Calculated properties

SrPt2AlSi [I-4m2] by r²SCAN → states at Fermi level with spin-orbit coupling 0.46 per eV per atom
S2I2O11 [Pna21] by r2SCAN+rVV10 → calculated least direct gap with spin-orbit coupling 3.32 eV
SrPdSn [Pnma] by r²SCAN → colour CIELAB (L*) 72, colour CIELAB (a*) 4, colour CIELAB (b*) -2, colour CIELAB (C*) 4
SrScZn₄ [P6/mmm, hexagonal] by r²SCAN → nearest neighbours (Zn–Zn) 2.55 Å, nearest neighbours (Sc–Zn) 2.90 Å, nearest neighbours (Sr–Zn) 3.45 Å